CdMnTe2 [#25]
functional: PBEsol+DMFT
remark: not the ground state
maximum dynamically screened moment of a d shell in the paramagnetic state: 4.830 μ_B
maximum instantaneous local moment of a d shell: 4.848 μ_B

TiGeO4 [#65], pressurized to 5 GPa
functional: r2SCAN
length of lattice vector a: 6.338 Å
b-axis length: 6.374 Å
c-axis length: 2.890 Å
crystallographic density Dx: 5.248 g/cm³
average distance from each atom to its closest neighbor: 1.897 Å
minimum distance from O to its nearest neighbors: 1.889 Å

Al2B3N5 [#119], pressurized to 5 GPa
functional: HSE06
ΔV/V0: -1.576 %

MoPd4 [#166], -1.5% biaxial strain parallel to (0001)
functional: HSE06
mean atomic volume: 14.6 A^3/atom

ordered In0.5Ga0.5As0.75P0.25 [#160]
functional: HSE06
calculated bandgap energy: 0.42 eV

NiLi7 [#225]
functional: SCAN
calculated bandgap energy: 0.00 eV

hcp In
functional: PBEsol
intrinsic resistivity at 300 K: 11.1 μΩ·cm
expt.: In (body-centred tetragonal, I4/mmm): resistivity = 8.37 μΩ cm (293 K)

Cs2SnSb2 [#72]
functional: HSE06
calculated bandgap energy: 1.26 eV

Mo2Co [#140]
functional: r2SCAN
formation energy per atom: 0.12 eV atom⁻¹

Al3AsSb2 [#156]
functional: r2SCAN
S-wave velocity of the polycrystalline material: 2.952 km s⁻¹
Debye characteristic temperature from elastic data: 324.4 K

Ba2STe [R-3m]
functional: LDA
calculated bandgap energy: 1.32 eV

Al2Se2S [#8]
functional: r²SCAN+D3(BJ)
formation energy per atom: -1.08 eV atom⁻¹

Zr8LiPdAg2 [#139]
functional: r2SCAN
DOS within ~0.4 eV of EF: 0.673 states/eV per atom

Ta2AgAl [I4/mmm]
functional: r2SCAN
remark: doubtful
⟨vF⟩: 4.604 10⁵ m/s
c-axis Drude plasma frequency: 3.709 eV

Pb2TiNbO6 [P4/mmm]
functional: r²SCAN+rVV10
formation energy per atom: -2.43 eV atom⁻¹

ordered CsK0.5Rb0.5O2Cl [#8]
functional: MACE-MPA-0 (machine-learned potential)
G_Hill: 6.21 GPa
VRH-averaged elastic modulus E: 16.39 GPa
highest Γ-point phonon frequency of the simulation cell: 1130 cm^-1
alloy formation enthalpy from the Cm parent compounds CsRbO2Cl and CsKO2Cl: -0.505 meV/atom
Hill-averaged Poisson ratio: 0.320
vL (polycrystal): 2.849 km s⁻¹

Y4C2SbAs [#187]
functional: MS-PBEl
DOS within ~0.2 eV of EF: 0.283 states/eV per atom

Ag3LiS2 [#166]
functional: r2SCAN
remark: doubtful: it relaxed to a cell whose proportions differ from the given one's by over 8%
directionally averaged hole effective mass (harmonic mean): 1.686 m₀
C11: 27.02 GPa
C12: 23.26 GPa
C13: 37.17 GPa
C33: 63.86 GPa

Sr2SnO4 [#11], in the Sr2GeO4 lattice
functional: PBEsol
remark: without LO-TO splitting
maximum zone-center phonon frequency (no LO-TO splitting): 758 cm^-1

HfMo [#227]
functional: PET-OMAD-S (machine-learned potential)
minimum optical phonon frequency ω_min at the Γ point (imaginary modes negative): 127.0 cm^-1

AgGeNS [#15]
functional: r2SCAN
effective mass of electrons: 0.32 m₀

ordered LiHgTe0.5Se0.5 [#12]
functional: PBEsol
G_Hill: 9.33 GPa
VRH-averaged elastic modulus E: 24.31 GPa
Hill-averaged Poisson ratio: 0.302
vL (polycrystal): 2.191 km s⁻¹
S-wave velocity of the polycrystalline material: 1.166 km s⁻¹

tetragonal BaWO4, pressurized to 6 GPa
functional: optPBE-vdW
mean atomic volume: 15.9 A^3/atom

Hf2Zr3In [#123]
functional: PBEsol
mean atomic volume: 21.9 A^3/atom

Ge3C5 [#1]
functional: MACE-MPA-0 (machine-learned potential)
mean atomic volume: 11.9 A^3/atom

YScCTe [#164]
functional: PBEsol
formation energy per atom: -0.91 eV atom⁻¹

Ta2Ni4AlGe5 [I4/mmm]
functional: PBEsol
DOS within ~0.4 eV of EF: 0.501 states/eV per atom
highest Γ-point phonon frequency of the simulation cell: 302.1 cm^-1

ScGaCO [P63mc]
functional: DD-PBE0
calculated bandgap energy: 2.02 eV

NiAlP [F-43m]
functional: LDA
DOS within ~0.2 eV of EF: 0.181 states/eV per atom
⟨vF⟩: 4.925 10⁵ m/s
G_Hill: 51.78 GPa
VRH-averaged elastic modulus E: 140.1 GPa
C11: 196.3 GPa
C12: 140.1 GPa

wolframite-type GaTaO4, -1.2% biaxial strain parallel to (001)
functional: HSE06
distance from tantalum to the furthest atom in its first coordination sphere: 2.100 Å
(001) out-of-plane strain: 0.971 %

LiScAuIn [#216]
functional: r²SCANh
calculated bandgap energy: 0.61 eV

V4TiC4 [#87]
functional: revTPSS
DOS within ~0.2 eV of EF: 0.569 states/eV per atom